Calculated properties

PBE predicts that CoNiCu [C2] has a net magnetization of 0.75 μB per atom.
AM05 predicts that PbV3Ge4 [Amm2, no. 38] has a net magnetization of 0.13 μB per atom.
LDA predicts that WMnB8 [P2/m, no. 10] (on the lattice of CrMnB8) has a net magnetization of 0.04 μB per atom.
PBE predicts that Cu3Co5 [Pmm2, no. 25] has a net magnetization of 1.00 μB per atom.